DFT results

Crystal	Symmetry	System	Functional	Atomic volume [Å³ per atom]
Ti3VO8	Cm	-3% biaxial strain in the (001) plane	MACE-MPA-0+D3(BJ) (machine-learned potential)	11.7
PbSi2N4	P21/m	-	GGA-PBEsol	13.0